Pb2Si3CGe4 (#160), at p = 4.5 GPa by AM05 => calculated band gap Eg 0.0 eV
NbZr3O8 (P-4m2) by PBEsol => V/N 11 Å3/atom
NaMgAlSe3 (#15) by PBEsol => effective mass of electrons 0.17 m₀
Ga3AlAs4 (#38) by PBE => cell parameter a 4.077 Å, b-axis length 8.147 Å, c lattice constant 11.50 Å, ρ_calc 4.658 g/cm^3, average nearest-neighbor distance ⟨dNN⟩ 2.490 Å, shortest Al nearest-neighbour distance 2.484 Å